{"formula": "Si7C5Ge2", "sg": "Imm2", "case": "P substituting for Ge, 1 in 4", "xc": "DFT (r2SCAN)", "substitutional energy [eV]": -1.0}
{"formula": "Ag₃Y₃Si₂Ge", "sg": "No. 157", "case": "substitutional antimony impurity at the silicon site (Sb_Si), 1 in 6", "xc": "HSEsol", "mean density of states in a window of roughly ±0.4 eV centred on E_F [states/eV per atom]": 0.156}